Simulation summary

With LDA, we obtain for RbAu3Te2 [P-3m1, #164] (remark: doubtful: it relaxed to a cell whose proportions differ from the given one's by over 8%) a volume per atom of 30.3 Å³/atom.
Calculations on B2NAs [R3m, #160] with LDA yield a volume per atom of 9.4 Å³/atom.
With PBEsol, we obtain for Zn2SnSe4 [I-4] (at 1.5 GPa) a volume per atom of 23.9 Å³/atom.
With MS0, we obtain for ordered Hf0.5Zr0.5O2 [I41/a, #88] a volume per atom of 11.2 Å³/atom.